Calculated properties

According to PBEsol, NbRu$_2$Ni (P4/mmm, No. 123) ((100)-plane biaxial strain: -2.4%) has a DOS within ~0.2 eV of E$_F$ of 0.817 states/eV per atom, an average band velocity magnitude at E$_F$ of 4.327 10⁵ m/s, an energy relative to the unstrained structure of 22.94 meV/atom and a ⟨σ$_∥$⟩ (tension positive) of -11.61 GPa. At the LDA level, LaRhSi$_2$ (Cmcm, No. 63) (ε_[010] = +2%, uniaxial) shows a theoretical electronic band gap of 0.00 eV. When unstrained LaRhSi2 (oC16 (CeNiSi2 type), Cmcm) is measured, the band gap is 0 eV (a metal, no gap). At the PBEsol+SOC level, EuIrPb (P4/nmm) (at 4 GPa) shows a total magnetic moment per atom of 2.26 μ_B/atom. According to r2SCAN+D3(BJ), V$_2$Pt$_3$S$_5$Se$_5$ (P3m1, No. 156) has a DOS within ~0.4 eV of E$_F$ of 0.374 states/eV per atom, a degree of spin polarisation around E$_F$ of 70.27 % and a largest local spin magnetic moment μ$_{spin}$ of 1.447 Bohr magnetons. At the r2SCAN-L level, CaAgO$_2$ (P4/mmm, No. 123) shows a DOS within ~0.2 eV of E$_F$ of 0.350 states/eV per atom and an average band velocity magnitude at E$_F$ of 5.315 10⁵ m/s. At the MGGAC level, Na$_4$UO$_5$ (I4/m, No. 87) shows a theoretical electronic band gap of 2.24 eV. At the HSE06 level, Ba$_2$Ca$_2$LiZn (Amm2, No. 38) (remark: doubtful: it includes the strain energy of another functional's geometry) shows a heat of formation of -0.04 eV/atom. At the HSE06 level, In$_3$AlSb$_2$As$_2$ (P3m1, No. 156) shows a theoretical electronic band gap of 0.18 eV.